DFT results

Calculations on ZrSe$_{2}$ (P$\bar{3}$m1, no. 164) (wavelength: 1550) with HSE06 with independent particles, at 1550 nm yield a n at 1550 nm (HSE06, for ħω < direct E$_{g}$) of 3.40 and a refractive-index anisotropy Δn at 1550 nm from the HSE06 electronic structure (when below the direct energy gap) of 0.406. Calculations on MgHgSi$_{2}$P$_{4}$ (I$\bar{4}$, no. 82) (wavelength: 1550) with HSE06 with independent particles, at 1550 nm yield a n at 1550 nm (HSE06, for ħω < direct E$_{g}$) of 2.98 and a refractive-index anisotropy Δn at 1550 nm from the HSE06 electronic structure (when below the direct energy gap) of 0.057.